{"formula": "clean h-La₂O₃(0001) surface", "case": "N atom (bonded to 2 C and Si, and to La of the surface; one of 2 alike) of intact adsorbed SiMe2(NMe2)2, adsorption density 0.83 nm⁻²", "xc": "r²SCAN ΔSCF on r²SCAN+rVV10 geometries", "remark": "not checked against measurements", "initial-state contribution to the N 1s core-level shift relative to N bonded to 2 C and Si in gas-phase SiMe2(NMe2)2 [eV]": -0.22}
{"formula": "(111) face of silicon in which each topmost atom carries one CH₃", "case": "N atom (in N2O; bonded to N and O) of reacted N2O (turned into CH3N2O (with CH3 from the slab, on Si)), adsorption density 0.87 nm⁻²", "xc": "r²SCAN ΔSCF on r²SCAN+rVV10 geometries", "remark": "not checked against measurements; other products may be lower", "initial-state part of the N 1s shift (relative to N bonded to N and O in gaseous N2O) [eV]": -3.37}
{"formula": "clean TiN(100) surface", "case": "N atom (in C4H10N; bonded to 2 C, and to Ti of the surface) of the adsorbed product of the step Ta(NtBu)(NEt2)3 → Ta(NtBu)(NEt2)2* + NEt2*, adsorption density 0.86 nm⁻²", "xc": "r²SCAN ΔSCF on r²SCAN+rVV10 geometries", "remark": "not checked against measurements; the product may have lower forms", "initial-state part of the N 1s shift (relative to N bonded to 2 C and Ta in gaseous Ta(NtBu)(NEt2)3, after adding the adsorbate-free surface's work function) [eV]": -0.41}
{"formula": "clean, distorted cubic TaN(100) surface", "case": "N atom (bonded to 2 C and Sn; N-C 1.45 Å, N-Sn 2.07 Å) of intact adsorbed Sn(NMe2)4, adsorption density 0.65 nm⁻²", "xc": "r²SCAN ΔSCF on r²SCAN+rVV10 geometries", "remark": "not checked against measurements; the thin slab distorts; the surface is metastable, as it has a lower form; the slab is probably too thin, so it may be 0.4 eV off; at best metastable, as a reacted form is lower", "initial-state ΔBE of N 1s (reference: N bonded to 2 C and Sn in Sn(NMe2)4 vapor, work function of the adsorbate-free surface added) [eV]": 0.40}